Simulation summary

When a substrate-free ZrO₂ film 5 cation layers thick, cut parallel to the (1̄11) plane of the monoclinic P21/c crystal (biaxial strain ε = +3%, bare surfaces) is calculated with r2SCAN+rVV10 (remark: the same calculation in HSE06 missed its lab check; the k-mesh can miss a band edge), the ionisation potential from the bulk valence band maximum averaged over the two faces is 7.00 eV.
When an unsupported (010) nanosheet comprising 8 cationic layers of orthorhombic Pca21-Hf₀.₅Zr₀.₅O₂ (c as the polar axis, Hf layers alternating with Zr layers, each surface carrying 2 adsorbed H₂O per 27 Å²) is calculated with HSE06 on r2SCAN+rVV10 geometries (remark: this method missed its lab check; sensitive to the arrangement of H; the k-mesh can miss a band edge), the ionisation potential from the bulk valence band maximum averaged over the two faces is 7.78 eV.
We ran r2SCAN+rVV10 on a free-standing (110) film of 2 cation layers cut from tetragonal (P42/nmc) HfO2 (indexed on a 3.6 × 3.6 × 5.2 Å cell, with 2 H2O taken up on each face per 26 Å² cell) (remark: the same calculation in HSE06 missed its lab check; sensitive to the arrangement of H; the k-mesh can miss a band edge) and found that its ionisation potential from the bulk valence band maximum averaged over the two faces is 5.79 eV.
When a freestanding TiO₂ thin film with (100) surfaces and 5 cation layers derived from the orthorhombic α-PbO₂-type structure (Pbcn) (bare slab, Miller indices for a 4.5 × 5.5 × 4.9 Å cell) is calculated with HSE06 on r2SCAN+rVV10 geometries (remark: this method missed its lab check; the k-mesh can miss a band edge), the ionisation potential from the bulk valence band maximum averaged over the two faces is 8.95 eV.
When a β-Ga₂O₃ film (C2/m phase, (2̄01) orientation, free-standing, 6 cation layers) (-2% biaxially strained bare slab, indexed to a 12.2 × 3.0 × 5.8 Å cell) is calculated with one-shot HSE06 on r2SCAN+rVV10 orbitals and geometries (remark: not checked against measurements; the k-mesh can miss a band edge), the VBM depth below the mean vacuum level of the two faces is 8.92 eV, the electron affinity averaged over both surfaces is 4.74 eV and the calculated band gap (counting any surface states) is 4.18 eV.
We ran one-shot HSE06 on r2SCAN+rVV10 orbitals and geometries on a free-standing wurtzite (P6_3mc) ZnO(101̄0) slab with 6 cation layers (2×1 supercell, 2 HCl adsorbed on each surface per 34 Å² cell) (remark: this method missed its lab check; sensitive to the arrangement of H; the k-mesh can miss a band edge) and found that its ionisation potential from the bulk valence band maximum averaged over the two faces is 8.68 eV.